r²SCAN predicts that Sr2Pd6GaAs in R-3m has a permittivity at 633 nm (ε1) of 1.2 and a permittivity at 633 nm (ε2) of 16.

r2SCAN+U gives AgMnCl$_{3}$ in R$\bar{3}$ a volume of 22.9 Å³ per atom.